Simulation summary

Within B2GP-PLYP-D3(BJ)//ωB97X-D3(BJ), the electron-attachment-induced dissociation of Co₂(CO)₈ gas into the Co(CO)₄⁻ anion and neutral Co(CO)₄ (remark: not checked against measurements; spin-contaminated) is found to have a thermodynamic energy threshold E_thr at 0 K of -2.17 eV.

Within B2GP-PLYP-D3(BJ)//ωB97X-D3(BJ), electron-impact ion-pair formation from gas-phase SbFBr giving SbBr⁺ and F⁻ (remark: not checked against measurements) is found to have a thermodynamic energy threshold E_thr at 0 K of 9.10 eV.